{"formula": "TiPd2Sb", "sg": "P4/mmm, #123", "xc": "MS-B86bl", "near-Fermi-level density of states (DOS, window half-width ≈ 0.2 eV) [states/eV per atom]": 0.514, "mean carrier speed at the Fermi energy [10⁵ m/s]": 3.494}
{"formula": "Rb4HICl2", "sg": "Cmmm, #65", "xc": "hybrid DFT (HSE06)", "remark": "doubtful: it includes the strain energy of another functional's geometry", "enthalpy of mixing ΔH_mix from the Cmmm end members Rb4HCl3 and Rb4HI3 [meV/atom]": 4.860}
{"formula": "magnesium oxide (MgO)", "case": "uniaxial [110] strain of +0.8%", "xc": "DFT (PBEsol)", "E(ε) − E(0) [meV/atom]": 0.563, "uniaxial stress σ (positive in tension) [GPa]": 2.393}
{"formula": "ScInS3", "sg": "P21/m, #11", "case": "at the lattice parameters of ScInSe3", "xc": "optB88-vdW", "calculated VBM–CBM gap [eV]": 1.41}